Computed values

r2SCAN+rVV10 run on Zn3MgS4 [P-43m] finished: G-modulus = 30 GPa, tensile modulus = 79 GPa
r2SCAN+U run on Ni2ZnO4 [I41/amd] (remark: the magnetic order is undecided) finished: net magnetization = 0.29 Bohr magnetons per atom
DFT-r2SCAN run on calcium metagermanate perovskite [Pnma] finished: density ρ = 5.13 g/cm^3, formation energy ΔE_cp relative to the most competing phases = 60 meV/atom, E_coh = 5.34 eV atom⁻¹; vs experiment: density = 5.17 g/cm³ (perovskite)
a fit to the RPA's screening (on r2SCAN's bands) run on KSbS2 [C2/c] finished: screening parameter = 1.17 Å⁻¹
DFT-PBEsol run on Al5GaSc2 [P4/mmm] finished: electrical resistivity of a square nanowire 8 nm wide at 300 K = 27.1 uOhm cm
linear response in r2SCAN run on Mn5Si3-type Zr5Si3 [P63/mcm] finished: electron-phonon coupling constant = 0.26
a learned potential run on YBiTe [P4/nmm], pair: Bi Te finished: lowest two-atom swap energy from a machine-learned potential (MLIP-relaxed cells, no DFT relaxation) = 1.15 eV, E(lowest other ordering) − E(crystal) from an ML potential (ML-relaxed cells without DFT relaxation, smallest cells only unless clearly negative in another) = 196 meV/atom
DFT-HSE06 run on Bi2RbCs [P21] finished: theoretical lowest direct bandgap = 0.78 eV, theoretical electronic band gap E_g with SOC included = 0.42 eV
DFT-r2SCAN run on LiZn5N4 [P-42m] finished: v_F (rms) = 3.43 10⁵ m/s, unscreened plasma frequency along a = 3.10 eV, ω_p,b = 3.10 eV, plasma frequency along the c axis = 2.98 eV
r2SCAN+U run on VZnCuO4 [C2221] finished: average volume per atom = 13.7 Å3/atom
G₀W₀@r2SCAN (with r2SCAN's spin-orbit coupling added) run on zinc silicon nitride [I-42d] finished: theoretical minimum direct band gap (G0W0+SOC) = 5.31 eV, theoretical difference between the direct and fundamental band gaps (G0W0+SOC) = 0.18 eV
DFT-HSE06 run on ScNi2YO7 [Imma], temperature: 300 finished: HSE06 κ_ph(300 K) along the crystallographic c axis from the Peierls–Boltzmann equation = 2.63 W m⁻¹ K⁻¹